a vacant O site near the interface of (001)-oriented monoclinic ZrO₂ on amorphous SiO₂ (1.8 Å into the monoclinic ZrO2 from interface 2, at a site bonded to 3 Zr) was studied in HISS (remark: one site in one model; the same calculation in HSE06 missed its lab check), where its transition level above valence band of monoclinic ZrO2 (+1/0) equals 4.81 eV and its transition level above valence band of monoclinic ZrO2 (0/-1) equals 6.02 eV.